DFT results

Compound & Symmetry & Theory & Remark & Result \\
\hline
BiSe2 & C2/m & r²SCAN + spin-orbit coupling & The undoped crystal's own electrons and holes change the coefficient by 10 μV/K or more up to 10¹⁸ per cm³ at 600 K and up to 10¹⁹ at 900 K, and the second set's often at heavier doping and lower temperature too. Those values hang on the gap, and on giving electrons and holes the same relaxation time. r2SCAN usually makes a gap too narrow. HSE06 gives these bands a gap of 0.70 eV & undoped conductivity over relaxation time (third, 300 K) 2.7e-05 ×10¹⁸ per Ω m s; undoped conductivity over relaxation time (third, 600 K) 0.0086 ×10¹⁸ per Ω m s; undoped conductivity over relaxation time (third, 900 K) 0.088 ×10¹⁸ per Ω m s \\
ThGeSe & I4/mmm & r²SCAN + spin-orbit coupling & The undoped crystal's own electrons and holes change the coefficient by 10 μV/K or more up to 10²¹ per cm³ at 300 K, up to 10²¹ at 600 K and up to 10²¹ at 900 K, and the second set's often at heavier doping and lower temperature too. Those values hang on the overlap, and on giving electrons and holes the same relaxation time. r2SCAN can close a real gap & undoped conductivity over relaxation time (300 K) 210 ×10¹⁸ per Ω m s; undoped conductivity over relaxation time (600 K) 220 ×10¹⁸ per Ω m s; undoped conductivity over relaxation time (900 K) 250 ×10¹⁸ per Ω m s \\
MoTe2 & P21/m & r²SCAN + spin-orbit coupling & The undoped crystal's own electrons and holes change the coefficient by 10 μV/K or more up to 10²⁰ per cm³ at 300 K, up to 10²¹ at 600 K and up to 10²¹ at 900 K, and the second set's often at heavier doping and lower temperature too. Those values, of which some even have their sign reversed, hang on the overlap, and on giving electrons and holes the same relaxation time. r2SCAN can close a real gap. HSE06 gives these bands no gap & undoped conductivity over relaxation time (third, 300 K) 6.5 ×10¹⁸ per Ω m s; undoped conductivity over relaxation time (third, 600 K) 8.0 ×10¹⁸ per Ω m s; undoped conductivity over relaxation time (third, 900 K) 9.4 ×10¹⁸ per Ω m s \\
IrSbS & Pca21 & HSE06 + spin-orbit coupling & - & undoped conductivity over relaxation time (900 K) 0.00013 ×10¹⁸ per Ω m s \\
Li2CeP2 & P-3m1 & r²SCAN + spin-orbit coupling & The undoped crystal's own electrons and holes change the coefficient by 10 μV/K or more up to 10¹⁸ per cm³ at 600 K and up to 10¹⁹ at 900 K, and the second set's often at heavier doping and lower temperature too. Those values hang on the gap, and on giving electrons and holes the same relaxation time. r2SCAN usually makes a gap too narrow. HSE06 gives these bands a gap of 1.36 eV & undoped conductivity over relaxation time (a, 600 K) 0.014 ×10¹⁸ per Ω m s; undoped conductivity over relaxation time (a, 900 K) 0.36 ×10¹⁸ per Ω m s; undoped conductivity over relaxation time (c, 600 K) 0.014 ×10¹⁸ per Ω m s; undoped conductivity over relaxation time (c, 900 K) 0.36 ×10¹⁸ per Ω m s \\
RhSnS & P21/c & HSE06 + spin-orbit coupling & - & undoped conductivity over relaxation time (best conducting, 300 K) 0.00019 ×10¹⁸ per Ω m s; undoped conductivity over relaxation time (best conducting, 600 K) 0.090 ×10¹⁸ per Ω m s; undoped conductivity over relaxation time (best conducting, 900 K) 0.88 ×10¹⁸ per Ω m s; undoped conductivity over relaxation time (second, 300 K) 0.00017 ×10¹⁸ per Ω m s; undoped conductivity over relaxation time (second, 600 K) 0.076 ×10¹⁸ per Ω m s; undoped conductivity over relaxation time (second, 900 K) 0.76 ×10¹⁸ per Ω m s \\
HfTi2Pd4As4 & Pm & HSE06 + spin-orbit coupling & - & undoped conductivity over relaxation time (300 K) 19 ×10¹⁸ per Ω m s; undoped conductivity over relaxation time (600 K) 21 ×10¹⁸ per Ω m s; undoped conductivity over relaxation time (900 K) 23 ×10¹⁸ per Ω m s \\
AgIn3Se5 & P1 & r²SCAN + spin-orbit coupling & The undoped crystal's own electrons and holes change the coefficient by 10 μV/K or more up to 10¹⁸ per cm³ at 900 K, and the second set's often at heavier doping and lower temperature too. Those values hang on the gap, and on giving electrons and holes the same relaxation time. r2SCAN usually makes a gap too narrow. HSE06 gives these bands a gap of 1.28 eV & undoped conductivity over relaxation time (best conducting, 600 K) 0.0011 ×10¹⁸ per Ω m s; undoped conductivity over relaxation time (best conducting, 900 K) 0.033 ×10¹⁸ per Ω m s; undoped conductivity over relaxation time (second, 600 K) 0.00096 ×10¹⁸ per Ω m s; undoped conductivity over relaxation time (second, 900 K) 0.031 ×10¹⁸ per Ω m s; undoped conductivity over relaxation time (third, 600 K) 0.00078 ×10¹⁸ per Ω m s; undoped conductivity over relaxation time (third, 900 K) 0.026 ×10¹⁸ per Ω m s \\